Within r2SCAN meta-GGA, Be5Au on α-Ga2O3(0001) is found to have an interface energy of -4.37 J m-2. Within r²SCAN+rVV10, TiN(100) deposited on CdP₂(100) is found to have a shortest distance across the interface of 2.46 Å and a dipole potential step across the interface of -0.80 eV. Within r2SCAN meta-GGA, B substituting for Si at the TiN(111)/Si(111) interface (incorporated dose: 1.95x10^14 at/cm2) (remark: the reference site may not be converged; a lone dopant may differ; an idealized interface; this method failed its lab check) is found to have a segregation energy relative to bulk silicon of -1.97 eV. Within dielectric-dependent PBE0, an a-Al₀.₈Si₀.₂O₀.₃₆N₀.₈₃/4H-SiC stack (remark: a learned potential made the glass) is found to have a calculated insulator bandgap E_g of 4.562 eV.